DFT results

Crystal  Space group  Case  Method  Minimum site-exchange energy of two unlike atoms [eV]
Zr2CoAl3  R-3m  -  r²SCAN  0.11
chalcopyrite MgGeSb2  -  elements: metals  r²SCAN  0.76